We ran r²SCAN ΔSCF on r²SCAN+rVV10 geometries on a surface Cu atom (bonded to 9 Cu, and to C of the adsorbate; 0.1 Å above the adsorbate-free surface's top heavy atom; one of 3 alike) beside intact adsorbed CF on bare Cu(111) surface (coverage 1.14 per nm²) (remark: its lab check passed, but had no case like this) and found that its Fermi-referenced Cu 2p3/2 XPS binding energy calibrated to a single measured peak is 932.99 eV, its copper 2p3/2 core-electron binding energy shift (ΔCEBE) from the same level in the substrate is 0.18 eV, its Cu 2p3/2 BE shift from the substrate line (initial-state part only) is 0.46 eV and its final-state relaxation term in BE(Cu 2p3/2) − BE(substrate Cu 2p3/2) is -0.28 eV.

When a surface Cu atom (bonded to O; 2.8 Å below the adsorbate-free surface's top heavy atom) beside the adsorbed product of the step HfCl4 → HfCl3* + Cl* on bare Cu2O(111) (coverage 0.81 per nm²) is calculated with PBEsol ΔSCF on r²SCAN+rVV10 geometries (remark: its lab check passed, but had no case like this; another termination may be more stable; the surface is metastable, as it has a lower form; its calibration, in a metal, may not carry over; the product may have lower forms; less sure, as electrons probably drifted into a level that the hole pulls down; less sure for a transition metal in a compound), the Cu 2p3/2 core ionization energy (relative to the vacuum level of the surface with no adsorbate, calibrated using one experimental peak) is 937.37 eV.